Computed values

rock-salt TmN(100) on top of tetragonal PtS(101) | r2SCAN+rVV10 with HSE06 band edges (remark: 4f levels left out) | valence band discontinuity ΔE_v (positive if higher in TmN) 0.29 eV | conduction band discontinuity ΔE_c (positive if higher in TmN) -0.34 eV
P2/c LuTaO4(11-1) on P2/c InTaO4(11-1) | r2SCAN+rVV10 with HSE06 band edges | valence band discontinuity ΔE_v (positive if higher in LuTaO4) 0.14 eV | conduction band discontinuity ΔE_c (positive if higher in LuTaO4) 0.48 eV
orthorhombic Rb2PtS2(011) on top of rhombohedral Sr2NBr(0001) | r2SCAN+rVV10 with HSE06 band edges | valence band discontinuity ΔE_v (positive if higher in Rb2PtS2) 1.58 eV | conduction band discontinuity ΔE_c (positive if higher in Rb2PtS2) 1.11 eV
cubic CdS(100) on top of orthorhombic PtGeSe(010) | r2SCAN+rVV10 with HSE06 band edges | valence band discontinuity ΔE_v (positive if higher in CdS) -0.92 eV | conduction band discontinuity ΔE_c (positive if higher in CdS) 0.29 eV
monoclinic TiS3(001) on top of tetragonal Ag4SiO4(111) | r2SCAN+rVV10 with HSE06 band edges | valence band discontinuity ΔE_v (positive if higher in TiS3) -0.12 eV | conduction band discontinuity ΔE_c (positive if higher in TiS3) -0.83 eV
I-42d CuInSe2(101) on I-42d CuGaSe2(101), fit 2 | r2SCAN+rVV10 (remark: not checked against measurements) | valence band discontinuity ΔE_v (positive if higher in CuInSe2) 0.02 eV | conduction band discontinuity ΔE_c (positive if higher in CuInSe2) -0.54 eV
β-Ba2TiO4(10-1) on top of rhombohedral RbErO2(10-14) | r2SCAN+rVV10 with HSE06 band edges (remark: 4f levels left out) | valence band discontinuity ΔE_v (positive if higher in Ba2TiO4) -1.39 eV | conduction band discontinuity ΔE_c (positive if higher in Ba2TiO4) -0.71 eV
cubic In2O3(100) on top of orthorhombic Si2CN4(100) | r2SCAN+rVV10 with HSE06 band edges | valence band discontinuity ΔE_v (positive if higher in In2O3) -0.39 eV | conduction band discontinuity ΔE_c (positive if higher in In2O3) -3.55 eV
orthorhombic MgTi2O5(001) on top of cubic SrTiO3(100) | r2SCAN+rVV10 with HSE06 band edges | valence band discontinuity ΔE_v (positive if higher in MgTi2O5) -0.44 eV | conduction band discontinuity ΔE_c (positive if higher in MgTi2O5) 0.68 eV
tetragonal TeO2(101) on top of α-SeO2(100) | r2SCAN+rVV10 with HSE06 band edges | valence band discontinuity ΔE_v (positive if higher in TeO2) 2.31 eV | conduction band discontinuity ΔE_c (positive if higher in TeO2) 1.42 eV
rhombohedral Ba3Nb2O8(01-15) on top of rhombohedral CuRhO2(10-11) | r2SCAN+rVV10 with HSE06 band edges | valence band discontinuity ΔE_v (positive if higher in Ba3Nb2O8) -1.60 eV | conduction band discontinuity ΔE_c (positive if higher in Ba3Nb2O8) 2.30 eV
tetragonal CuInS2(110) on top of cubic GaAs(110) | r2SCAN+rVV10 | valence band discontinuity ΔE_v (positive if higher in CuInS2) -0.07 eV
cubic ZnS(110) on top of orthorhombic BaZnOS(010) | r2SCAN+rVV10 with HSE06 band edges | valence band discontinuity ΔE_v (positive if higher in ZnS) 0.19 eV | conduction band discontinuity ΔE_c (positive if higher in ZnS) 0.22 eV
triclinic CaGe2O5(010) on top of tetragonal SnO(001) | r2SCAN+rVV10 with HSE06 band edges | valence band discontinuity ΔE_v (positive if higher in CaGe2O5) -4.52 eV | conduction band discontinuity ΔE_c (positive if higher in CaGe2O5) -0.09 eV
orthorhombic BiInO3(010) on top of cubic CdS(110) | r2SCAN+rVV10 with HSE06 band edges | valence band discontinuity ΔE_v (positive if higher in BiInO3) -0.36 eV
R-3c AlF3(10-14) on R-3m SrCN2(01-12) | r2SCAN+rVV10 with HSE06 band edges | valence band discontinuity ΔE_v (positive if higher in AlF3) -5.37 eV | conduction band discontinuity ΔE_c (positive if higher in AlF3) 0.97 eV
cubic Lu2O3(110) on top of cubic In2O3(110) | r2SCAN+rVV10 with HSE06 band edges | valence band discontinuity ΔE_v (positive if higher in Lu2O3) -0.08 eV | conduction band discontinuity ΔE_c (positive if higher in Lu2O3) 3.03 eV
F-43m AlSb(110) on F-43m CuI(110) | HSE06 (remark: not checked against measurements) | valence band discontinuity ΔE_v (positive if higher in AlSb) 0.73 eV | conduction band discontinuity ΔE_c (positive if higher in AlSb) -0.26 eV
chalcopyrite CuAlTe2(110) on top of tetragonal CsAuCl3(112) | r2SCAN+rVV10 with HSE06 band edges | valence band discontinuity ΔE_v (positive if higher in CuAlTe2) 0.35 eV | conduction band discontinuity ΔE_c (positive if higher in CuAlTe2) 1.62 eV
cation-ordered rock-salt Li3NbO4(100) on top of tetragonal TmOI(001) | r2SCAN+rVV10 with HSE06 band edges (remark: 4f levels left out) | valence band discontinuity ΔE_v (positive if higher in Li3NbO4) -0.67 eV | conduction band discontinuity ΔE_c (positive if higher in Li3NbO4) 0.80 eV
tetragonal CsAgO(101) on top of chalcopyrite MgGeP2(100) | r2SCAN+rVV10 with HSE06 band edges | valence band discontinuity ΔE_v (positive if higher in CsAgO) 0.22 eV | conduction band discontinuity ΔE_c (positive if higher in CsAgO) 0.87 eV
P63mc CdSe(10-10) on Pm-3m BaZrO3(100) | r2SCAN+rVV10 with HSE06 band edges | valence band discontinuity ΔE_v (positive if higher in CdSe) 1.18 eV | conduction band discontinuity ΔE_c (positive if higher in CdSe) -2.05 eV
orthorhombic Sr2SnS4(100) on top of hexagonal CdSe(10-10) | r2SCAN+rVV10 with HSE06 band edges | valence band discontinuity ΔE_v (positive if higher in Sr2SnS4) -0.39 eV | conduction band discontinuity ΔE_c (positive if higher in Sr2SnS4) 1.74 eV
trigonal La2O3(0001) on top of rhombohedral InSe(0001) | r2SCAN+rVV10 with HSE06 band edges | valence band discontinuity ΔE_v (positive if higher in La2O3) -0.31 eV | conduction band discontinuity ΔE_c (positive if higher in La2O3) 3.84 eV
orthorhombic SrH2(001) on top of hexagonal MoS2(0001) | r2SCAN+rVV10 with HSE06 band edges | valence band discontinuity ΔE_v (positive if higher in SrH2) 0.40 eV | conduction band discontinuity ΔE_c (positive if higher in SrH2) 3.16 eV
tetragonal CdGeAs2(110) on top of cubic InP(110) | r2SCAN+rVV10 with HSE06 band edges (remark: not checked against measurements) | valence band discontinuity ΔE_v (positive if higher in CdGeAs2) 0.49 eV | conduction band discontinuity ΔE_c (positive if higher in CdGeAs2) -0.44 eV
P2/c MgWO4(010) on Cmcm SnSe(010) | r2SCAN+rVV10 with HSE06 band edges | valence band discontinuity ΔE_v (positive if higher in MgWO4) -3.65 eV | conduction band discontinuity ΔE_c (positive if higher in MgWO4) 0.67 eV
Cmcm Sr3Sn2O7(100) on P-4m2 InGaP2(001) [zincblende (100)] | r2SCAN+rVV10 with HSE06 band edges | valence band discontinuity ΔE_v (positive if higher in Sr3Sn2O7) -2.62 eV | conduction band discontinuity ΔE_c (positive if higher in Sr3Sn2O7) -0.27 eV
R-3c Cr2O3(01-12) on P-4m2 Si3Ge(112) [diamond structure (110)] | r2SCAN+rVV10 with HSE06 band edges | valence band discontinuity ΔE_v (positive if higher in Cr2O3) -2.65 eV | conduction band discontinuity ΔE_c (positive if higher in Cr2O3) 1.07 eV
tetragonal ZnSnP2(110) on top of palmierite-type Ba3V2O8(01-12) | r2SCAN+rVV10 with HSE06 band edges | valence band discontinuity ΔE_v (positive if higher in ZnSnP2) 3.16 eV | conduction band discontinuity ΔE_c (positive if higher in ZnSnP2) -0.46 eV
Pnma BeAl2O4(100) on Cmce P(010) | r2SCAN+rVV10 with HSE06 band edges | valence band discontinuity ΔE_v (positive if higher in BeAl2O4) -1.93 eV | conduction band discontinuity ΔE_c (positive if higher in BeAl2O4) 6.08 eV
tetragonal ZnGeAs2(100) on top of cubic GaP(100), coincidence cell 2 | r2SCAN+rVV10 (remark: not checked against measurements) | valence band discontinuity ΔE_v (positive if higher in ZnGeAs2) 0.54 eV | conduction band discontinuity ΔE_c (positive if higher in ZnGeAs2) -0.64 eV